formula  space group  case  method  result
Gd2Si2O7  P21/c  -  DFT-r2SCAN  thermal-conductivity-weighted median phonon mean free path at room temperature from r2SCAN BTE calculations 21.7 nm; four-phonon scattering rate of heat-carrying phonons normalized to their total rate at room temperature (Boltzmann equation, r2SCAN functional) 6.7 %
Ba<sub>2</sub>AgScO<sub>4</sub>  P4/mmm  -  HSE06, on the structure from r2SCAN, of the electrons alone, at long wavelengths  optical birefringence from the HSE06 hybrid functional 0.052; refractive index n (HSE06) 2.029
BaCdSbF  P4/nmm  temperature: 300, mass of: Cd, mass: 65.4  Boltzmann equation in r2SCAN+rVV10, with Cd's mass set to 65.4  orientation-averaged phonon thermal conductivity at room temperature from the Boltzmann transport equation using r²SCAN and a modified mass for one element 2.87 W/(m K); maximum directional κ<sub>L</sub> at room temperature from the r2SCAN phonon Boltzmann transport equation with one element's mass modified 3.28 W/(m K); κ<sub>lat</sub> along the lowest-conductivity axis (T = 300 K, BTE, r²SCAN, mass of one atomic species changed) 2.05 W/(m K); κ<sub>lat</sub> anisotropy ratio (max/min) at room temperature from the r2SCAN phonon BTE with mass substitution on a single element 1.60; orientationally averaged lattice thermal conductivity κ<sub>l</sub> at room temperature with monoisotopic elements and mass substitution on one species (Peierls–Boltzmann equation, r2SCAN) 2.88 W/(m K); r²SCAN BTE mode-averaged phonon linewidth normalized by frequency at room temperature with mass substitution on one element 2.41 %
MnPtSeO<sub>6</sub>  P-31c  -  PBEsol+DMFT at 600 K with no U on the anions, paramagnetic, at long wavelengths  long-wavelength index of refraction from dynamical mean-field theory 2.58